Calculated properties

| Compound | Space group | Theory | Calculated bandgap energy [eV] |
|---|---|---|---|
| Ba3Sr3Te2Se4 | C2 | HSE12 | 2.90 |
| CoCuSn4 | P4/mmm | HSE03 | 0.00 |